TiNb₃O₆ [R3̄], face: (1 0 1) by r²SCAN → surface energy of the lowest termination of (101) 0.92 J/m²